First-principles data

the aqueous equilibrium [Ru(H2O)6]³⁺ + C5H7NO4²⁻ ⇌ [Ru(C5H8NO4)(OH)(H2O)3]⁺ + 2 H2O, ligand, in any protonation state: L-glutamate by ωB97M-V/SMD//B3LYP-D4 with 12 explicit outer waters (remark: this method missed its lab check; the method's mean absolute error on like measurements is 1.8 log units) => log₁₀ K_bind (25 °C) 18.2, standard Gibbs free energy of reaction at 25 °C -104.0 kJ/mol
CCCC* dissociation into CCC* and C* on the Si-terminated NiSi2(111) surface by harmonic transition-state theory on optB88-vdW//rev-vdW-DF2 (remark: the same calculation in rev-vdW-DF2 missed its lab check on barriers; the surface itself rearranges; a much lower path may exist) => lg(k_fwd/s⁻¹) at 200 °C -9.3, lg(k_fwd/s⁻¹) at 300 °C -5.3, lg(k_fwd/s⁻¹) at 400 °C -2.4
freestanding HfO2 membrane with (111) faces and 2 cation layers, derived from the polar oIII polymorph (Pca2_1), polar axis along c, 4 H2O adsorbed on each surface and 1 H⁺ transferred from the positive to the negative surface per 45 Å² cell by r2SCAN+rVV10 (remark: not checked against measurements) => mean length of the bonds from OH to its 2 coordinating metal ions at the negative polar termination 2.19 Å, mean atoms-in-molecules (AIM) charge of OH shared by 2 cations on the negatively poled face -0.69 e, mean Bader charge of H2O bound to no cations (at the polarization's negative face) -0.01 e, mean metal–H2O distance for H2O bonded to 1 metal atom at the negative polar face 2.37 Å, mean Bader charge on H2O bonded to 1 cation at the negative polar face 0.00 e
H-capped Si(111) with H bonded 1:1 to the top-layer Si atoms, F atom (bonded to Si of the surface; one of 2 alike) of reacted F2 (split into 2 × F (on Si)), adsorbate coverage of 0.87 per nm² by r2SCAN ΔSCF on r2SCAN+rVV10 geometries (remark: other products may be lower) => F 1s BE (vs. E_vac of the adsorbate-free surface, one-point calibration to experiment) 690.23 eV
α-cristobalite SiO2(101) with 4.9 single silanols per nm², reaction O-SiH(NMe2)2* + OH → O-Si(NMe2)2* + H2O (hydrogen abstraction by a radical; following O-H* + SiH(NMe2)3 → O-SiH(NMe2)2* + HNMe2; the grafted Si is bonded to one O of the surface), 1.63 nm² cell by r2SCAN+rVV10 (remark: not checked against measurements; no saddle was found) => activation barrier (from the start of the path) 0.00 eV, overall kinetic barrier (largest E_later − E_earlier over all pairs of states, counting desorption) 0.25 eV
an isolated pair of neutral P and Tl atoms, lowest electronic state found, positive if the Tl end is positive by scalar-relativistic r2SCAN => dipole moment at a separation of 1.2 Å 1.15 D, dipole moment at a separation of 1.3 Å 1.39 D, dipole moment at a separation of 1.4 Å 1.65 D, dipole moment at a separation of 1.5 Å 1.93 D, dipole moment at a separation of 1.6 Å 2.21 D, dipole moment at a separation of 1.8 Å 2.74 D
Ge3≡Ge• dangling bond near the GeO2/Ge(001) interface, 1.5 Å into the Ge from interface 2, total charge +1, reaction: Ge-H + H on an anion → bare Ge + H2 by r2SCAN (remark: one path at one site in one model; not checked against measurements) => transition-state energy E_TS referenced to an isolated neutral DB, H2(g) and a hole at the germanium valence band edge 0.81 eV, ΔE of the final state (reference: dangling bond alone at q = 0, free H2, one hole at the Ge VBM) 0.70 eV
amorphous InGaZnO4, Ga atom (bonded to 4 O; 3.60 Å from the defect) at an O vacancy holding one H (charge +1; as H on metal; the missing O was bonded to 2 In and 1 Zn; nearest metals In at 2.0 Å, In at 2.2 Å, Zn at 2.6 Å, Ga at 3.4 Å and Ga at 3.6 Å) by r2SCAN (remark: not checked against measurements; a learned potential made the glass; includes a lasting rearrangement of the glass; without the cell's charged background, about 0.2 eV higher per unit of positive charge; with the core hole its sign may differ) => initial-state Ga 1s binding energy relative to the average for gallium in the defect-free film -0.24 eV, defect-induced initial-state shift in the Ga 1s binding energy of the same atom -0.19 eV